Simulation summary

When a P dopant on an O site (2-fold site) in wolframite-type InVO4 (12.5% P) is calculated with HSE06 hybrid DFT (remark: doubtful), the theoretical largest spacing between adjacent energy levels near the Fermi level is 1.360 eV.

We ran SevenNet-0 (machine-learned potential) on the (010) face of WSi2C3 (Imm2) (9.6 Å film) and found that its surface energy is 1.6 J/m2.

When In2GaSb3 (C2/m) is calculated with HSE06 hybrid DFT, the density of electronic states g(E) within roughly 0.4 eV on either side of the Fermi level is 0.295 states/eV per atom.

When a Cu dopant on a Mo site in A15 Mo3Sn (Pm-3n) (1 in 24) is calculated with r2SCAN meta-GGA, the substitution energy is 1.3 eV.

When La2Co2GeSi (P4mm) is calculated with DFT (PBEsol), the compression modulus is 62 GPa.

When a film, in (100) orientation, of Au3Sn4 (about 8 Å thick (on the ordered crystal's own axes), with Bi for the outermost Sn) is calculated with r2SCAN meta-GGA, the theoretical band gap is 0.0 eV.

We ran HISS on CdCu5As2S6Se2 (P1) (close pair) (remark: doubtful: it includes the strain energy of another functional's geometry) and found that its pair interaction energy (negative = attractive) is -0.178 eV.

We ran r2SCAN meta-GGA on neutral interstitial O in AgFeS2O8 (C2/m) (36-atom cell) (remark: not the ground state) and found that its total spin magnetic moment of the cell is 15 Bohr magnetons and its largest local magnetic moment (spin contribution) is 4.056 Bohr magnetons.

We ran HSE06 hybrid DFT on the (10-11) face of Ti3Nb2Al2 (R-3m) (7.6 Å film) and found that its work function φ is 3.6 eV.

When the (010) face of BaPt2AsSb (P21/m) (6.9 Å film) is calculated with MACE-MPA-0 (machine-learned potential) (remark: doubtful: the cell's symmetry or starting geometry may have kept it from a lower structure), the surface energy is 0.6 J/m2.

We ran HSE06 hybrid DFT on the (100) face of In2Ga2S3Se3 (C2) (14.3 Å film) and found that its EA is 5.1 eV.

When LiAg2BiCl6 (R3) is calculated with HSE06 hybrid DFT, the theoretical largest spacing between adjacent energy levels near the Fermi level is 4.339 eV and the theoretical HOMO-LUMO gap is 4.339 eV.

We ran HSE06 hybrid DFT on the (001) face of BiF2Cl (Cmcm) (3.6 Å film) and found that its ionisation energy is 8.9 eV.

When AgHg2AlS4 (Ama2) is calculated with HSE06 hybrid DFT, the ΔH_f is -0.5 eV/atom.

When a film, in (110) orientation, of Sr4Mg3 (about 9 Å thick, with Zn for the outermost Mg) is calculated with DFT-LDA (remark: doubtful), the density of electronic states g(E) within roughly 0.2 eV on either side of the Fermi level is 0.726 states/eV per atom.

When the (11-20) surface of KPtF6 (R-3) (7.4 Å film) is calculated with r2SCAN meta-GGA, the theoretical band gap is 0.0 eV.

When Ru2Cu3Al10 (P-1) is calculated with MVS, the density of electronic states g(E) within roughly 0.4 eV on either side of the Fermi level is 0.380 states/eV per atom.

When the (010) surface of Fe2P2O7 (P21/c) (14.7 Å film) is calculated with r2SCAN meta-GGA, the EA is 3.6 eV.

We ran GFN1-xTB (tight binding) on Nb8Al (Fmmm) and found that its Voigt–Reuss–Hill shear modulus is 42.09 GPa, its E_VRH is 112.1 GPa and its ν_H is 0.331.

When the (11-20) face of Ti2NbAl3 (P-3m1) (4.5 Å film) is calculated with BEEF-vdW, the density of electronic states g(E) within roughly 0.2 eV on either side of the Fermi level is 1.083 states/eV per atom.

We ran r2SCAN meta-GGA on a Fe dopant on an In site in chalcopyrite AgInTe2 (1 in 10) and found that its substitution energy is 1.4 eV.

We ran HSE06 hybrid DFT on the (110) face of BaSr (I41/amd) (10.1 Å film) and found that its work function φ is 2.4 eV.

When the (100) face of CaYAgS3 (P21/m) (7.3 Å film) is calculated with r2SCAN+SOC (remark: doubtful: it includes the strain energy of another functional's geometry), the surface energy is 0.9 J/m2.

We ran r2SCAN meta-GGA on the (010) face of Cs2PbSbH (P21/m) (11.6 Å film) and found that its extent of the slab's atomic coordinates along the surface normal is 10.25 Å and its minimum interatomic distance is 1.910 Å.